At the optB88-vdW//r2SCAN+rVV10 level, MoCl5 adsorbed on a full inhibitor layer of butanethiol (bound by BuSH → C4H9S* + H*; 4.4 per nm²), less one molecule per cell, on bare NiSi(010), in the setting Pnma, whose b is the shortest axis (1.13 nm² cell) (remark: not checked against measurements; includes a rearrangement of the surface; the reference layer relaxed to a lower form; the slab has a lower form) shows a molecular adsorption energy (negative if bound) of -1.74 eV.
At the r2SCAN+rVV10 level, the reaction [C6H5N]* + Hf(NMe2)4 → NMe2* + [C6H5N]Hf(NMe2)3 (Hf(NMe2)4 = tetrakis(dimethylamido)hafnium) at a full inhibitor layer of aniline (bound by aniline → C6H6N* + ½ H2; 4.0 per nm²), less one molecule per cell, on Ru(0001) with O adatoms occupying 25% of the hcp hollow sites in a (2×2) array (supercell area of 1.76 nm²) shows a TS Hf···N distance, shorter reacting contact of 2.41 Å, a longer of the two reacting Hf-N distances at the TS of 2.62 Å and a reacting N-Ru distance at the transition state of 2.20 Å.